DFT results

1. TiN(100) surface carrying 16.8 adsorbed hydrogen atoms per nm², with no adsorbates beforehand, A = 0.71 nm² per surface cell: r2SCAN+rVV10 (remark: a rebuilt layer, which a real surface needn't reach; from a provisional projection) mean ICOHP of the intact back bonds to N before the modification (surface Ti bonded to 1 H of the added atoms) -3.35 eV, mean ICOHP of the intact back bonds to N after the modification (surface Ti bonded to 1 H of the added atoms) -3.26 eV
2. 180-degree domain wall lying in (100) in ferroelectric Pca21 HfO2, with the tetragonal pattern reversed and the polar layers in register, at +2% biaxial strain across the polar axis: DFT-r2SCAN (remark: not checked against measurements) wall energy 374.1 mJ/m², barrier for the whole wall to move one step (with oxygen crossing the cation plane) 24.1 mJ/m², change in polarization across the wall (with oxygen crossing the cation plane) 145.9 μC/cm²
3. dicobalt hexacarbonyl tert-butylacetylene adsorbed on Si(110), with one H on each top Si atom, coverage 0.60 × 10¹⁴ cm⁻², molecular state: HSE06-D3//r2SCAN+rVV10 (remark: not checked against measurements) adsorption energy (negative if bound) -0.81 eV
4. layered hexagonal (held flat) Al0.67Sc0.33N with Ga on 8.33% of the cation sites, stress-free, one quasi-random Al28Sc16Ga4N48 cell: HSE06 on r2SCAN+rVV10 geometries (remark: not checked against measurements) energy relative to the wurtzite phase 94.3 meV per formula unit
5. OH-terminated amorphous InGaZnO4 (6.9 OH nm⁻²), reaction O-[C3H9Si]* + MoO2Cl2 → O-MoO2Cl* + [C3H9Si]Cl at a full inhibitor layer of (dimethylamino)trimethylsilane (bound by SiMe3(NMe2) + H* → SiC3H9* + C2H7N; 3.4 per nm²), less one molecule per cell,, 1.16 nm² supercell, gas pressure 10 Pa: transition-state theory on HSE06-D3(BJ)//r2SCAN+rVV10 (remark: not checked against measurements; an unconfirmed saddle; one patch of a glass that a learned potential made; other bonds change too; the slab has a lower form; with estimated vibrations) log10 of the rate constant of the reaction from the adsorbed state in s⁻¹ (400 °C) -2.7
6. bare (0001) β-Si3N4, Cl atom (in Cl3Si; bonded to Si, and to Si of the surface) of reacted SiCl4 (split into Cl3Si (on N and Si) and Cl (on Si)), surface coverage 0.67 nm⁻²: r2SCAN on r2SCAN+rVV10 geometries (remark: the surface is metastable, as it has a lower form; other products may be lower) Bader charge of Cl (ground state) -0.75 e, Bader charge of Cl (with the core hole, counting its charge) -0.05 e, adsorbate's gain of Bader electrons with the core hole (which overstates the charge transfer) 0.23
7. gaseous SF3Cl, name: chlorotrifluorosulfur: ωB97X-D3(BJ) Hirshfeld charge on the S atom 0.45 e, least positive Hirshfeld charge on one F atom -0.19 e, most positive Hirshfeld charge on one F atom -0.07 e, Hirshfeld charge on the Cl atom 0.01 e
8. (0001) surface of graphite, one impact of a neutral 14 eV Ar atom, 60° off normal, 0 K slab, initial line of flight 1.38 and 1.31 Å from two C atoms of the top layer, depth z positive into the slab from the outermost host atom: r2SCAN molecular dynamics (remark: one trajectory, not a mean) gain in potential energy (at 177.8 fs) 1.13 eV
9. non-crystalline In–Ga–Zn oxide with [In]:[Ga]:[Zn] = 3:1:2, O atom (bonded to 3 In at 2.02 to 2.23 Å), defect-free, melt-quenched sample 6: LAK on r2SCAN geometries (remark: such values missed their lab check; a learned potential made the glass) quadrupole coupling C_Q of ¹⁷O 3.89 MHz
10. gas-phase protolysis RhCp(CO)2 + HI → RhI(CO)2 + CpH: ωB97M-V//ωB97X-D3(BJ) (remark: this method missed its lab check on transition metals' reaction enthalpies) reaction enthalpy at 298 K 70.1 kJ/mol, Gibbs energy of reaction at 100 °C and 1 bar 58.1 kJ/mol, Gibbs energy of reaction at 200 °C and 1 bar 55.0 kJ/mol, Gibbs energy of reaction at 300 °C and 1 bar 52.1 kJ/mol, Gibbs energy of reaction at 400 °C and 1 bar 49.3 kJ/mol
11. amorphous SiO2 surface with 4.1 OH groups per nm², band of the rock of CH3 bonded to N (mixed with the bend of OH bonded to Si; the 2nd highest in wavenumber of 4 such; one mode per cell) at the reacting site after the step O-H* + O-Hf(C5H5)(NMe2)2* → (O)2Hf(C5H5)(NMe2)* + HNMe2 (earlier: HfCp(NMe2)3 binds at O-H and loses NMe2 as HNMe2), A_cell = 1.5 nm²: r2SCAN+rVV10 (remark: not checked against measurements; one small patch, and a learned potential made the glass; the product may have lower forms) infrared intensity (per cell, field normal to the surface) 0.7 km/mol
12. tetragonal Hf2Si (I4/mcm, tetragonal), Hf monovacancy: DFT-r2SCAN (remark: not checked against measurements) migration volume (in the basal plane) 2.3 Å³, Vineyard attempt frequency (in the basal plane) 7.8 THz, magnitude of the saddle's imaginary frequency (in the basal plane) 2.5 THz